{"formula": "WCdInF6", "sg": "P312", "xc": "HSE06", "remark": "doubtful: the cells may be in different spin or electronic states, so their differences needn't come from the stated change", "lowest optical phonon at the zone centre (negative if imaginary) [cm⁻¹]": -81.64}
{"formula": "MgIr2In", "sg": "P4/mmm", "xc": "PBEsol", "lowest optical phonon at the zone centre (negative if imaginary) [cm⁻¹]": 65.80, "resistivity from phonons at 300 K (in the basal plane) [μΩ cm]": 3.581, "resistivity from phonons at 300 K (along c) [μΩ cm]": 3.489, "electron-phonon coupling constant λ": 0.114, "electrons' mean free path at 300 K [nm]": 34.39}
{"formula": "InAl₄P₅", "sg": "R3m", "case": "+1% biaxial strain in the (0001) plane", "xc": "PBEsol", "lowest optical phonon at the zone centre (negative if imaginary) [cm⁻¹]": 51.66, "mean lattice thermal conductivity at 300 K [W/(m K)]": 30.68, "lattice thermal conductivity across the c axis at 300 K [W/(m K)]": 39.81, "mean lattice thermal conductivity at 300 K with a single isotope of each element [W/(m K)]": 30.72}
{"formula": "Ba₂CaGeTe₄", "sg": "P2/m", "case": "on the lattice of Ba2CaSnTe4", "xc": "r2SCAN", "lowest optical phonon at the zone centre (negative if imaginary) [cm⁻¹]": -73.85, "mean electronic relative permittivity": 7.814, "long-wavelength refractive index (mean over directions)": 2.795}
{"formula": "HfAg", "sg": "P2₁/m", "xc": "PBEsol", "remark": "doubtful: it relaxed to a cell whose proportions differ from the given one's by over 8%", "lowest optical phonon at the zone centre (negative if imaginary) [cm⁻¹]": 64.64}
{"formula": "LaPdCuZn", "sg": "R3m", "xc": "PET-OMat-S (machine-learned potential)", "lowest optical phonon at the zone centre (negative if imaginary) [cm⁻¹]": 85.35}
{"formula": "AgAlTe₂", "sg": "I-42d", "case": "-1.6% biaxial strain in the (110) plane", "xc": "PBEsol", "lowest optical phonon at the zone centre (negative if imaginary) [cm⁻¹]": 28.40}
{"formula": "Sr3TaVO8", "sg": "R3m", "xc": "r2SCAN", "lowest optical phonon at the zone centre (negative if imaginary) [cm⁻¹]": -132.6, "mean electronic relative permittivity": 3.457, "long-wavelength refractive index (mean over directions)": 1.859, "birefringence (extraordinary less ordinary index)": 0.027}
{"formula": "In₂PbBr₆", "sg": "R3", "xc": "vdW-DF2", "lowest optical phonon at the zone centre (negative if imaginary) [cm⁻¹]": 28.39}
{"formula": "Sc₂WN₄", "sg": "Fddd", "xc": "PBEsol", "lowest optical phonon at the zone centre (negative if imaginary) [cm⁻¹]": 74.33}
{"formula": "RbK₂LaBr₆", "sg": "R3", "xc": "PBEsol", "lowest optical phonon at the zone centre (negative if imaginary) [cm⁻¹]": 34.39, "mean electronic relative permittivity": 2.728, "long-wavelength refractive index (mean over directions)": 1.652, "birefringence (extraordinary less ordinary index)": -0.002}
{"formula": "AgGaGeSe₄", "sg": "I-4", "xc": "PBEsol", "lowest optical phonon at the zone centre (negative if imaginary) [cm⁻¹]": 51.11}